Simulation summary

r²SCAN predicts that rhombohedral Sc₄Ru₂GaSn (R-3m, no. 166) has a density of states at the Fermi level of 0.46 per eV per atom.
r²SCAN gives rhombohedral Mg₄Zn₃ (R-3, no. 148) an unscreened intraband plasma energy of 7.12 eV, a minimum principal-axis bare plasma energy ħω_p,min of 7.05 eV, an energy of the lowest plasmon mode of 11.57 eV, a plasmonic figure of merit −ε′/ε″ at 633 nm of 1.3, an absorptance averaged over the solar spectrum in the opaque limit of 14 % and a T_vis of a 10 nm film of 16 %.